## monoclinic TiAg2Ba2Se4S (space group Cm)
r2SCAN meta-GGA results
calculated band gap: 0.00 eV